{"compound": "intermetallic La₃FeAu(010)", "space_group": "#12", "system": "3.8 Å film", "method": "WC", "density of states within about 0.2 eV of the Fermi level [states/eV per atom]": 0.902, "largest spin moment on one atom [μB]": 0.001}
{"compound": "intermetallic Sc₂RuSn", "system": "(110) thin film, about 9 Å thick (on the ordered crystal's own axes), with Rh for the outermost Ru", "method": "PBEsol", "density of states within about 0.2 eV of the Fermi level [states/eV per atom]": 0.757}
{"compound": "CuP4", "system": "(010) film, about 7 Å thick", "method": "BEEF-vdW", "density of states within about 0.2 eV of the Fermi level [states/eV per atom]": 0.338}
{"compound": "intermetallic SrMg₄", "space_group": "#87", "method": "r2SCAN+SOC", "density of states within about 0.2 eV of the Fermi level [states/eV per atom]": 0.440}
{"compound": "Zr5NiZn4", "space_group": "P4/mmm", "system": "(110) surface, 9.2 Å film", "method": "r2SCAN+rVV10", "density of states within about 0.2 eV of the Fermi level [states/eV per atom]": 0.938}
{"compound": "Zr2GaC", "space_group": "R3m", "system": "(11-20) surface, 6.6 Å film", "method": "r2SCAN+SOC", "density of states within about 0.2 eV of the Fermi level [states/eV per atom]": 0.774}
{"compound": "Co2PtNi2", "system": "(110) film, about 7 Å thick (on the ordered crystal's own axes), with Al for the outermost Pt", "method": "r²SCAN", "density of states within about 0.2 eV of the Fermi level [states/eV per atom]": 0.815, "spin polarisation near the Fermi level [%]": -62.76, "largest spin moment on one atom [μB]": 2.096}
{"compound": "intermetallic In₈Sn₃(100)", "space_group": "#12", "system": "15.3 Å film", "method": "PBEsol", "remark": "doubtful", "density of states within about 0.2 eV of the Fermi level [states/eV per atom]": 0.431}
{"compound": "Nb₄AuSiC₂(11-20)", "space_group": "#187", "system": "7.9 Å film", "method": "PBEsol", "density of states within about 0.2 eV of the Fermi level [states/eV per atom]": 0.693}
{"compound": "intermetallic MnFeCoNi(100)", "space_group": "#119", "system": "6.9 Å film", "method": "TASK", "density of states within about 0.2 eV of the Fermi level [states/eV per atom]": 0.864, "spin polarisation near the Fermi level [%]": -70.05, "largest spin moment on one atom [μB]": 4.083}
{"compound": "intermetallic Ca₂AuGa(110)", "space_group": "#225", "system": "10.2 Å film", "method": "LDA", "remark": "doubtful", "density of states within about 0.2 eV of the Fermi level [states/eV per atom]": 0.722}
{"compound": "intermetallic Co₂CuAl₃(110)", "space_group": "#123", "system": "8.0 Å film", "method": "HSE06", "density of states within about 0.2 eV of the Fermi level [states/eV per atom]": 0.319}